DFT results

Within r2SCAN + SOC, rhombohedral CaV(CO$_{3}$)$_{2}$ (No. 148) is found to have a MAE per unit volume of -0.034 MJ/m³ and a magnetocrystalline anisotropy energy of -0.024 meV per magnetic atom.
trigonal RaRu$_{2}$O$_{6}$ (No. 162) was studied in r2SCAN + SOC, where its MAE per unit volume equals 2.38 MJ/m³ and its magnetocrystalline anisotropy energy equals 1.0 meV per magnetic atom.
Within r2SCAN + SOC, MgMnAu2 (P4/mmm) is found to have a MAE per unit volume of -1.63 MJ/m³ and a magnetocrystalline anisotropy energy of -0.69 meV per magnetic atom.
Within r2SCAN + SOC, YFe2Al2C (P4/mmm) is found to have a MAE per unit volume of 0.38 MJ/m³ and a magnetocrystalline anisotropy energy of 0.10 meV per magnetic atom.
Within r2SCAN + SOC, orthorhombic Ni$_{14}$ZnAl (No. 38) is found to have a MAE per unit volume of 0.18 MJ/m³, a magnetocrystalline anisotropy energy of 0.017 meV per magnetic atom, a magnetocrystalline anisotropy field μ₀H_A of 0.82 T and a magnetic hardness parameter of 0.85.
Within r2SCAN + SOC, orthorhombic Ni$_{5}$Pt$_{6}$Zn (No. 65) is found to have a MAE per unit volume of 1.10 MJ/m³, a magnetocrystalline anisotropy energy of 0.22 meV per magnetic atom, a magnetocrystalline anisotropy field μ₀H_A of 5.7 T, a magnetic hardness parameter of 2.45 and an upper bound on (BH)_max of 46 kJ/m³.
MnRhPdAl (I-4m2) was studied in r2SCAN + SOC, where its MAE per unit volume equals -0.061 MJ/m³ and its magnetocrystalline anisotropy energy equals -0.021 meV per magnetic atom.
Within r2SCAN + SOC, trigonal TaV$_{2}$Se$_{4}$S$_{2}$ (No. 156) is found to have a MAE per unit volume of -3.00 MJ/m³ and a magnetocrystalline anisotropy energy of -1.8 meV per magnetic atom.